First-principles data

We ran rev-vdW-DF2 on atomic Pt adsorbed on Si-terminated PtSi(011) (axes b < a < c) precovered with 15.8 Si per nm² (1.58 nm² cell) (remark: the surface itself rearranges; the search may have missed a lower arrangement of the layer) and found that its shortest Pt-Si distance (adsorbate Pt, surface Si) is 2.44 Å.